Simulation summary

compound; space group; system; functional; γ_surf [J/m^2]
orthorhombic BaMn2Te2S; Pmmn; (111) slab; r2SCAN+rVV10; 0.5
Cu2ZnGeS4; Pc; (010) surface; r2SCAN meta-GGA; 0.4